Simulation summary

formula  system  functional  remark  binding energy Eb of the hafnium 4f7/2 level with respect to the vacuum level of the surface without adsorbates (calibrated to one measured line) [eV]
surface-hydroxylated m-HfO2(-111) (2.3 OH_t and 2.3 OH_br per nm²)  surface Hf atom (bonded to 7 O; 1.6 Å below the adsorbate-free surface's top heavy atom) beside intact adsorbed GeCl4, adsorbed at a surface density of 0.76 × 10¹⁴ per cm²  r2SCAN ΔSCF on r2SCAN+rVV10 geometries  its lab check passed, but had no case like this; its calibration, in a metal, may not carry over; at best metastable, as a reacted form is lower; less sure for a transition metal in a compound  21.57